Simulation summary

[r²SCAN+U+rVV10] V7Ba8O22(001) surface (space group C2/m): surface energy γ = 0.70 J/m^2